Simulation summary

Within rev-vdW-DF2, CH3CCHCCH3 on the Al-terminated (10-11) surface of Ni2Al3 (remark: this method missed its lab check) is found to have an E_f (vs. CH4(g), H2(g)) of 3.72 eV.
Within optB88-vdW//rev-vdW-DF2, an adsorbed oxygen atom on a ruthenium (10-15) surface already bearing 1.8 acetylacetonate groups per square nanometer (1.69 nm² cell, acac: acetylacetonate) (remark: the same calculation in rev-vdW-DF2 missed its lab check on clean surfaces) is found to have an E_f (vs. H2O(g), H2(g)) of -1.02 eV.
missing O atom near the interface of amorphous HfO2 with amorphous In2O3 (3.7 Å into the amorphous In2O3 from interface 1, site bonded to 3 In, E_F at the VBM of amorphous In2O3, vs. O2 molecules) was studied in HISS (remark: one site in one model; a lower structure may be missing; not checked against measurements), where its formation energy (q = +2) equals -1.97 eV.
Rh(cyclo-CCHCHCHCH)(C2H4)2 adsorbed on the Rh(100) surface was studied in r2SCAN+rVV10//rev-vdW-DF2 (remark: the same calculation in rev-vdW-DF2 missed its lab check; an adsorbate's ring lies on the surface, and has nearly left its metal), where its reaction energy of formation from solid rhodium, gaseous CH4 and gaseous H2 equals 7.47 eV.
Within HSE06, O-vacancy defect near the interface between Al2O3 and In0.5Ga0.5As(110) (0.3 Å into the amorphous Al2O3 from interface 1, the upper (110) face of In0.5Ga0.5As against Al2O3, at a site bonded to 2 Al + 1 Ga, Fermi level at the VBM of In0.5Ga0.5As, against O2 molecules) (remark: one site in one model; includes a wider rearrangement of the stack; the carrier is trapped on other atoms nearby; not converged with the cell's size; not checked against measurements) is found to have a formation energy (q = +1) of 3.79 eV.
Within RPBE//rev-vdW-DF2, SiH2CH3 adsorbed on Si-terminated NiSi2(111) precovered with 15.6 Ni per nm² (1.15 nm² cell) (remark: the same calculation in rev-vdW-DF2 missed its lab check on clean surfaces) is found to have an E_form (ref. CH4(g), SiH4(g), H2(g)) of -0.58 eV and a change in adsorbate binding energy from the clean surface (positive = weakened, negative = strengthened) of -0.65 eV.
Within optB88-vdW//rev-vdW-DF2, Al(C2H5)2 adsorbed on Al/Cu-terminated η2-CuAl(001) (axes b < c < a) (remark: the same calculation in rev-vdW-DF2 missed its lab check) is found to have a reaction energy of formation from solid aluminum, gaseous CH4 and gaseous H2 of 1.69 eV.
oxygen vacancy (V_O) in the vicinity of the HfSiO4/Si(001) interface (5.6 Å into the amorphous HfSiO4 from interface 1, the upper (001) face of Si against HfSiO4, at a site bonded to 1 Hf + 1 Si, Fermi level at the VBM of Si, against O2 molecules) was studied in HSE06 (remark: one site in one model; not checked against measurements), where its formation energy (q = +1) equals 5.92 eV and its formation energy (q = 0) equals 5.62 eV.
Ta_Al defect near the interface between amorphous Al2O3 and the amorphous InGaZnO4 beneath it (0.4 Å into the amorphous Al2O3 from interface 2, at a site bonded to 4 O, Fermi level at the VBM of amorphous InGaZnO4, against bcc Ta and fcc Al) was studied in HISS (remark: one site in one model; includes a wider rearrangement of the stack; not converged with the cell's size; a hybrid's energy for a metal is a doubtful reference; not checked against measurements), where its formation energy (q = +2) equals -6.11 eV.
Within HSE06, C on Si's site near the interface of SiO2 on 4H-SiC(1-100) (5.8 Å into the amorphous SiO2 from interface 1, at a site bonded to 4 O, Fermi level at the VBM of 4H-SiC, against graphite and Si) (remark: one site in one model; includes a wider rearrangement of the stack; not converged with the cell's size; not checked against measurements) is found to have a formation energy (q = 0) of 7.38 eV.
SiH2CH3 on Ni/Si-terminated NiSi(111) with 1.9 dmap nm⁻² preadsorbed (1.54 nm² cell, dmap: 1-dimethylamino-2-propoxide) was studied in optB88-vdW//rev-vdW-DF2 (remark: the same calculation in rev-vdW-DF2 missed its lab check on clean surfaces; the layer has a lower arrangement that the search missed), where its E_form (ref. CH4(g), SiH4(g), H2(g)) equals -0.78 eV.
Within HSE06, an O-vacancy defect near the HfO2(100) (orthorhombic)/Al2O3 (amorphous) interface (5.8 Å into the orthorhombic HfO2 from interface 2, at a site bonded to 3 Hf, Fermi level at the VBM of orthorhombic HfO2, against O2 molecules) (remark: one site in one model; not checked against measurements) is found to have a formation energy (q = +2) of -1.23 eV, a formation energy (q = +1) of 2.45 eV, a formation energy (q = 0) of 6.59 eV, a formation energy (q = -1) of 12.03 eV and a formation energy (q = -2) of 17.38 eV.